Formula	Symmetry	System	Method	Remark	Result
W2C	P-31m	-0.75% biaxial strain in the (0001) plane	r²SCAN	-	density of states within about 0.2 eV of the Fermi level 0.552 states/eV per atom; energy relative to the unstrained cell 2.313 meV/atom; mean in-plane stress, positive in tension -3.906 GPa
Mn5NiSnGe	Amm2, no. 38	uniaxially strained by -1.5% along [001], zero transverse strain	PBE	-	density of states within about 0.2 eV of the Fermi level 0.809 states/eV per atom; spin polarisation near the Fermi level 9.43 %; largest spin moment on one atom 1.984 μB; energy relative to the unstrained cell 2.691 meV/atom; uniaxial stress, positive in tension -4.370 GPa
K6CTe	P-6m2, no. 187	-	PBE	doubtful	density of states within about 0.2 eV of the Fermi level 0.425 states/eV per atom
L12 trinickel silicide	-	-	optB88-vdW	-	density of states within about 0.2 eV of the Fermi level 0.575 states/eV per atom; mean Fermi velocity 1.451 10⁵ m/s
TaNbMn2Ru4	R-3m, no. 166	-2% equibiaxial strain in (0001)	PBE	-	density of states within about 0.2 eV of the Fermi level 0.742 states/eV per atom; spin polarisation near the Fermi level 69.69 %; largest spin moment on one atom 3.423 μB; energy relative to the unstrained cell 16.47 meV/atom; mean in-plane stress, positive in tension -8.958 GPa
Sn3SSe5	P3m1, no. 156	using the Pt3SSe5 cell parameters	r²SCAN	-	density of states within about 0.2 eV of the Fermi level 0.165 states/eV per atom
ScNbNi2	Pm, no. 6	-1.5% [001] uniaxial strain	PBE	-	density of states within about 0.2 eV of the Fermi level 0.817 states/eV per atom; mean Fermi velocity 1.925 10⁵ m/s; energy relative to the unstrained cell 0.715 meV/atom; uniaxial stress, positive in tension -0.929 GPa
NiCuAl2	P4mm, no. 99	-	WC	-	density of states within about 0.2 eV of the Fermi level 0.311 states/eV per atom; mean Fermi velocity 6.778 10⁵ m/s
Zn4P2S	P4/mmm, no. 123	-	WC	-	density of states within about 0.2 eV of the Fermi level 0.301 states/eV per atom
MoGe3	Pm-3n, no. 223	-	PBE+SOC	-	density of states within about 0.2 eV of the Fermi level 0.548 states/eV per atom
β-PtTi	-	-	r²SCAN	-	density of states within about 0.2 eV of the Fermi level 1.326 states/eV per atom; mean Fermi velocity 4.051 10⁵ m/s
CaZn2	P6/mmm, no. 191	-	PBEsol	-	density of states within about 0.2 eV of the Fermi level 0.672 states/eV per atom; mean Fermi velocity 6.085 10⁵ m/s
Cu2As	P4/nmm, no. 129	-	LDA	-	density of states within about 0.2 eV of the Fermi level 0.330 states/eV per atom
ZrRuSi	P-62m	-3% biaxial strain in the (0001) plane	PBE	-	density of states within about 0.2 eV of the Fermi level 0.474 states/eV per atom; energy relative to the unstrained cell 27.97 meV/atom; mean in-plane stress, positive in tension -9.130 GPa
Al2B2N3Sb	Amm2, no. 38	under an applied pressure of 4 GPa	revPBE	-	density of states within about 0.2 eV of the Fermi level 0.161 states/eV per atom
CuHg3S4	Pmm2, no. 25	-	PBEsol	-	density of states within about 0.2 eV of the Fermi level 0.397 states/eV per atom
AgCu2Sb	F-43m, no. 216	under an applied pressure of 6 GPa	SCAN	-	density of states within about 0.2 eV of the Fermi level 0.273 states/eV per atom; mean Fermi velocity 6.288 10⁵ m/s
Pt2Ge	P63/mmc, no. 194	using the Co2Ge cell parameters	PBE	-	density of states within about 0.2 eV of the Fermi level 0.416 states/eV per atom
ordered Si0.5Ge0.25Sn0.25	R3m, no. 160	-	LDA+SOC	-	density of states within about 0.2 eV of the Fermi level 0.074 states/eV per atom
SrZn2Ge2	I4/mmm, no. 139	-	revPBE	-	density of states within about 0.2 eV of the Fermi level 0.223 states/eV per atom
In2O	Pn-3m	-	PBE+D3+SOC	-	density of states within about 0.2 eV of the Fermi level 0.552 states/eV per atom
HfGeSi	Fdd2	-	PBE	-	density of states within about 0.2 eV of the Fermi level 0.332 states/eV per atom
kotulskite (palladium monotelluride)	P63/mmc, no. 194	-	PBEsol	-	density of states within about 0.2 eV of the Fermi level 0.488 states/eV per atom; mean Fermi velocity 6.031 10⁵ m/s; Drude plasma energy (mean over directions) 5.932 eV; Drude plasma energy (in the basal plane) 5.440 eV; Drude plasma energy (along c) 6.811 eV; resistivity times mean free path, ρλ (mean over directions) 9.425 10⁻¹⁶ Ω m²
CuSn3O4	Pmm2, no. 25	using the CdSn3O4 cell parameters	r²SCAN	-	density of states within about 0.2 eV of the Fermi level 0.252 states/eV per atom